r2SCAN run on Ca₁₂Rh₅ [#87] finished: states at the Fermi level = 0.33 per eV per atom
r2SCAN run on Ba₂Co₂As₂N [#2] finished: states at the Fermi level = 0.34 per eV per atom
r2SCAN run on HfMoCr₄ [#216] finished: states at the Fermi level = 0.87 per eV per atom
r2SCAN run on La₃Mg₇Al₄ [#12] finished: states at the Fermi level = 0.37 per eV per atom
r2SCAN run on CrRh4AuGa2 [P4/mmm] finished: states at the Fermi level = 0.36 per eV per atom
r2SCAN run on PtGaO₄ [#109] finished: states at the Fermi level = 0.14 per eV per atom
r2SCAN+rVV10 run on InSnBi2 [Fm-3m] finished: states at the Fermi level = 0.63 per eV per atom
r2SCAN run on Y₂RhAl₃ [#194] finished: states at the Fermi level = 0.54 per eV per atom